formula, case, method, remark, result
vacuum-separated Hf0.5Zr0.5O2 (001) slab containing 6 cation planes and constructed from the antipolar orthorhombic structure (space group Pbca), "indexing cell 10.0 × 5.2 × 5.1 Å, alternate-plane Hf/Zr order, substitution per face: 2 NH for O per 53 Å²", one-shot HSE06 on r²SCAN+rVV10 orbitals and geometries, not checked against measurements; the bare film is only metastable, "energy of reaction of the bare film with NH3 to release H2O, per O replaced by NH (exothermic if negative) 1.022 eV"
free-standing (101) slab of polar orthorhombic (Pca21) HfO2 with 8 cation layers, "polar axis along c, 1 O replaced by NH on each surface per 36 Å² cell", r²SCAN+rVV10, not checked against measurements; includes the effect of the field from its faces' net charge; the bare film is only metastable; it may have no barrier to the lower form; only metastable, "energy of reaction of the bare film with NH3 to release H2O, per O replaced by NH (exothermic if negative) 0.945 eV"
a free-standing (101) film of 8 cation layers cut from polar orthorhombic (Pca21) ZrO2, "polar axis c, with 1 × (F⁻ added on the positive face and O replaced by F on the negative face) per 37 Å² cell", one-shot HSE06 on r²SCAN+rVV10 orbitals and geometries, not checked against measurements; the bare film is only metastable, "surface charge-pair formation energy E_f with respect to the clean film (per pair, HF in, H2O out, favorable if negative) -3.957 eV; ionisation energy change ΔIE from the bare film (bulk band-edge reference, two-face average) 0.44 eV"